formula	space group	system	lab value	theory	work function Φ [eV]
ZrPt	Pmma, #51	(001) face	-	r²SCAN+rVV10	3.7
NaHf3P4	R-3m	(0001) surface	-	r2SCAN meta-GGA	1.7
YNi	Pm-3m, #221	(210) face, spin-paired calculation	-	DFT (PBE)	3.3
LaRu3B2	P6/mmm, #191	(11-20) face	-	DFT (PBE)	3.9
Ba4IrPt3	P-3m1, #164	(10-10) face	-	r2SCAN meta-GGA	1.7
MgCoGa2	Pnma, #62	(101) face, spin-paired calculation	-	r2SCAN meta-GGA	3.5
Ag3Sb	Pmmn, #59	(201) face	-	r2SCAN meta-GGA	4.5
inverse perovskite Ba3PbO	Pm-3m	(211) surface	-	r²SCAN+rVV10	2.2
RbHf2N3	P-3m1	(0001) surface	-	r²SCAN+rVV10	1.8
LiBaPt	Pnma	(100) surface	-	r2SCAN meta-GGA	2.2
ZrAlSi	I41/amd	(001) surface	-	r2SCAN meta-GGA	4.0
CaLuPt2	Fm-3m, #225	(110) face	-	r2SCAN meta-GGA	3.1
LaRu2Ge2	I4/mmm, #139	(001) face	-	r2SCAN meta-GGA	2.2
BaSc2Ga2	I4/mmm, #139	(103) face	-	DFT (PBE)	3.0
hexagonal close-packed rhodium metal	-	(10-11) face	Rh (phase not stated): work function = 4.8 eV (polycrystal, from Richardson plot, thermionic emission)	DFT (PBE)	5.1
ThCr2Si2-type LuIr2Si2	-	(112) face	-	r²SCAN+rVV10	4.5